DFT (r2SCAN) run on interstitial O in a heterostructure of monoclinic HfO2(001) between TiN(111) electrodes, embedded 3.5 Å in the electrode at interface 1, 6.3×10¹³ cm⁻² (remark: one site in one model; the defect moves or rebonds away from this site; only metastable here; only its sign was checked against measurements) finished: change in n-type Schottky barrier height, ΔSBH_n (positive with rising EWF) = 0.01 eV